DFT results

rev-vdW-DF2 predicts that the band of the bend of GeH bonded to Ge and two Si (2 modes per cell) at the reacting site after the step AsH3(g) → AsH2* + H* (at the two atoms of one dimer (bare Ge and bare Ge)) on otherwise hydrogen-saturated 2×1 silicon (001) surface (2.4 nm² supercell) (remark: not checked against measurements; the product may have lower forms) has an infrared intensity (per cell, field normal to the surface) of 0.2 km/mol.
rev-vdW-DF2 predicts that the band of the antisymmetric deformation of CH3 bonded to N (4 modes per cell) at the reacting site after the step O-H* + SiMe3(NMe2) → O-SiMe2(NMe2)* + CH4 on amorphous SiO2 with 4.1 OH per nm² (1.5 nm² cell) (remark: not checked against measurements; one small patch, and a learned potential made the glass; the product may have lower forms) has an infrared intensity (per cell, field normal to the surface) of 7.5 km/mol.